First-principles data

When TiN/HfO2 (1.9 nm)/SiO2 (0.7 nm) gate stack with 3 N in the oxygen plane and 1 Al plus 3 Ga in the contact plane is calculated with our DFT code (LDA), the threshold voltage (Vt) is 0.404 V, the log₁₀ of the gate current density Jg is -4.87 A/cm², the Φm,eff is 4.61 eV and the ideal work of separation is 6.06 J m-2.

We ran VASP (PBE) on the HKMG stack (TiC gate, 2.5 nm HfO2 HK, 0.7 nm SiO2 IL, contact plane containing 4 Ga, O plane containing 2 N) and found that its threshold voltage (Vt) is 0.230 V, its log₁₀ of the gate current density Jg is -6.74 A/cm² and its Φm,eff is 4.45 eV.